Task: estimate the spin-polarised G0W0 from HSE06 (with PBEsol+U's spin-orbit coupling added) result for CaVO2 in I41/amd (start: HSE06).
Answer: band gap by G0W0 from HSE06 with spin-orbit coupling 3.77 eV, splitting of the conduction edge between the spins by G0W0 from HSE06 with spin-orbit coupling 0.00 eV and margin from the conduction edge up to the lowest empty d level by G0W0 from HSE06 with spin-orbit coupling 0.28 eV

Q: What does spin-polarised G0W0 from HSE06 (with PBEsol+U's spin-orbit coupling added) give for TiV2O4 in #74 (start: HSE06)?
A: The band gap by G0W0 from HSE06 with spin-orbit coupling is 2.01 eV, the splitting of the conduction edge between the spins by G0W0 from HSE06 with spin-orbit coupling is 0.09 eV and the margin from the conduction edge up to the lowest empty d level by G0W0 from HSE06 with spin-orbit coupling is 0.00 eV.

Q: What does spin-polarised G0W0 from HSE06 (with r2SCAN+U's spin-orbit coupling added) give for FeSbO2F2 in #15 (start: HSE06)?
A: The band gap by G0W0 from HSE06 with spin-orbit coupling is 3.72 eV, the splitting of the conduction edge between the spins by G0W0 from HSE06 with spin-orbit coupling is 0.00 eV and the margin from the conduction edge up to the lowest empty d level by G0W0 from HSE06 with spin-orbit coupling is 0.00 eV.

Q: What does spin-polarised G0W0 from HSE06 (with r2SCAN+U's spin-orbit coupling added) give for MnSb2F12 in P-1 (start: HSE06)?
A: The band gap by G0W0 from HSE06 with spin-orbit coupling is 7.07 eV, the splitting of the conduction edge between the spins by G0W0 from HSE06 with spin-orbit coupling is 0.21 eV and the margin from the conduction edge up to the lowest empty d level by G0W0 from HSE06 with spin-orbit coupling is 3.87 eV.

Q: What does spin-polarised G0W0 from HSE06 (with r2SCAN+U's spin-orbit coupling added) give for In2V2O7 in #227 (start: HSE06)?
A: The band gap by G0W0 from HSE06 with spin-orbit coupling is 1.87 eV, the splitting of the conduction edge between the spins by G0W0 from HSE06 with spin-orbit coupling is 0.26 eV and the margin from the conduction edge up to the lowest empty d level by G0W0 from HSE06 with spin-orbit coupling is 0.26 eV.

Q: What does spin-polarised G0W0 from HSE06 (with PBEsol+U's spin-orbit coupling added) give for ZnCrF5 in #15 (start: HSE06)?
A: The band gap by G0W0 from HSE06 with spin-orbit coupling is 7.59 eV, the splitting of the conduction edge between the spins by G0W0 from HSE06 with spin-orbit coupling is 0.00 eV and the margin from the conduction edge up to the lowest empty d level by G0W0 from HSE06 with spin-orbit coupling is 0.00 eV.

Task: estimate the spin-polarised G0W0 from HSE06 (with r2SCAN+U's spin-orbit coupling added) result for NaFeF3 in #63 (start: HSE06).
Answer: band gap by G0W0 from HSE06 with spin-orbit coupling 5.88 eV, splitting of the conduction edge between the spins by G0W0 from HSE06 with spin-orbit coupling 0.00 eV and margin from the conduction edge up to the lowest empty d level by G0W0 from HSE06 with spin-orbit coupling 1.21 eV

Task: estimate the spin-polarised G0W0 from HSE06 (with r2SCAN+U's spin-orbit coupling added) result for 1T-Li2MnO2 (start: HSE06).
Answer: band gap by G0W0 from HSE06 with spin-orbit coupling 5.50 eV, splitting of the conduction edge between the spins by G0W0 from HSE06 with spin-orbit coupling 0.00 eV and margin from the conduction edge up to the lowest empty d level by G0W0 from HSE06 with spin-orbit coupling 1.33 eV